Calculated properties

## Hg8Cd3MoTe12 (space group P1)
HSE results
calculated band gap: 0.0 eV

## Sr7Mg16PtO24 (space group Fmm2)
PBE0 results
calculated band gap: 4.7 eV

## CaRh4Zn8 (space group I4/mmm), non-spin-polarized
r²SCAN results
calculated band gap: 0.0 eV

## Mg9Cd7O16 (space group P-1), non-spin-polarized
r2SCANh results
calculated band gap: 3.1 eV

## praseodymium niobate (space group C2/c)
HSE results
remark: 4f levels left out
calculated band gap: 5.2 eV

## Ca4Au3Bi (space group I4/mmm)
r2SCAN+rVV10 results
calculated band gap: 0.0 eV

## Hg2OF2 (space group C2/m)
HSE results
calculated band gap: 1.9 eV

## Fe2O(BO3) (space group P21/c)
r2SCAN+U results
calculated band gap: 0.9 eV

## Ag2CdZn3Ga2S8 (space group P1)
HSE results
calculated band gap: 2.7 eV

## Sr3P4 (space group Fdd2)
r2SCAN+rVV10 results
calculated band gap: 1.1 eV

## chalcopyrite CdSiSb2
HSE06+D3 results
calculated band gap: 1.2 eV

## Pb2SeI2 (space group R-3m)
HSE results
calculated band gap: 1.9 eV

## BaCa7Zn24O32 (space group P1), non-spin-polarized
B3LYP results
calculated band gap: 3.2 eV

## MgCdSe2 (space group P-4m2)
G0W0 with spin-orbit coupling results
calculated band gap: 2.5 eV

## BiGaO3 (space group Pcca)
QSGW results
calculated band gap: 4.5 eV

## Sn4(C2O4)(PO4)2 (space group P21/c)
HSE results
calculated band gap: 3.3 eV